| crystal | space group | system | theory | remark | result |
|---|---|---|---|---|---|
| CTe2 | P42/mnm | - | r2SCAN+rVV10+SOC | - | orientationally averaged effective hole mass (harmonic average) 0.508 m_e |
| C18H16N2O4 | P-1 | - | r2SCAN | doubtful | orientationally averaged effective hole mass (harmonic average) 4.593 m_e |
| nitronium nitrate (N₂O₅) | P6₃/mmc | at 0.5 GPa | r2SCAN+D4 | doubtful | orientationally averaged effective hole mass (harmonic average) 3.101 m_e |
| ScGaBr6 | Fm-3m | - | TASK | doubtful | orientationally averaged effective hole mass (harmonic average) 1.127 m_e |
| C₁₀H₁₂N₂O₄ | P-1 | - | rVV10 | - | orientationally averaged effective hole mass (harmonic average) 1.868 m_e |
| ZrSiC₂ | P3m1 | - | PBEsol | - | orientationally averaged effective hole mass (harmonic average) 0.262 m_e |
| Ga₂MgO₄ | Pnma | +2.25% shear deformation between [100] and [010] | r2SCAN | doubtful | orientationally averaged effective hole mass (harmonic average) 2.638 m_e |
| Cl | Cmce | - | GLLB-SC | doubtful | orientationally averaged effective hole mass (harmonic average) 4.341 m_e |
| Li₂MgGeS₄ | I-42m | - | r2SCAN-L | doubtful | orientationally averaged effective hole mass (harmonic average) 1.668 m_e |
| Cd₂SnPb₃S₆ | P-3m1 | - | PBEsol | - | orientationally averaged effective hole mass (harmonic average) 0.773 m_e |
| TeSeO4 | Ima2 | -1.5% biaxial strain in the (100) plane | r2SCAN | - | orientationally averaged effective hole mass (harmonic average) 1.482 m_e; strain energy Es 2.129 meV/atom; mean in-plane normal stress in the tension-positive convention -1.175 GPa |
| ordered Be₂MgSe₀.₅Te₂.₅ | Cm | at 1 GPa | PBEsol | doubtful | orientationally averaged effective hole mass (harmonic average) 0.379 m_e |